| Formula | Space group | System | Method | Remark | LTC at 300 K with the defect modelled as massless and altering only the interatomic force constants [W/m-K] |
|---|---|---|---|---|---|
| 4H-SiC | P63mc | interstitial Mn, 4H polytype, charge +1, no free-carrier scattering, 1e20 defects/cm³, averaged over directions | r2SCAN + T-matrix and Boltzmann transport | this method missed its lab check on dopants that give free carriers; the defect's scattering is probably a little low | 323 |